{"compound": "reduced-density amorphous InGaZnO₄ (ρ = 4.75 g cm⁻³)", "system": "Zn atom (with a share of the trapped electrons; neighbours O at 1.85 and 2.05 Å; nearest metal In at 2.53 Å; 2.18 Å from the defect) at an O vacancy (charge 0; the missing O was bonded to 1 In and 2 Zn; nearest metals In at 2.0 Å, Zn at 2.2 Å, Zn at 2.6 Å, Ga at 3.1 Å and Ga at 3.3 Å)", "method": "r²SCAN", "remark": "such values missed their lab check; a learned potential made the glass; includes a lasting rearrangement of the glass; the sign means little, as η is near 1", "⁶⁷Zn NQCC (C_Q) [MHz]": 46.3, "EFG tensor asymmetry": 0.86}